First-principles data

crystal & system & method & remark & local s spin magnetization inside the PAW sphere [electrons] & atomic p spin population (PAW sphere) [electrons] & spin-up minus spin-down d occupation in the atom's PAW sphere [electrons] \\
\hline
a-InGaZnO$_4$ cooled at a rate of 270 × 10¹² K/s & In atom (neighbours O at 2.04, 2.12, 2.22, 2.28 and 2.48 Å; nearest metal Ga at 2.99 Å; 2.04 Å from the defect) with the most spin in its sphere at an O vacancy (charge +1; the missing O was bonded to 2 In and 2 Zn; nearest metals Zn at 1.8 Å, In at 2.0 Å, Zn at 2.1 Å, In at 2.4 Å and Ga at 3.4 Å) & LAK on r²SCAN geometries & a learned potential made the glass; it may ionize in a larger cell; this form is never the stable one in HSE06 & 0.079 & 0.050 & 0.004 \\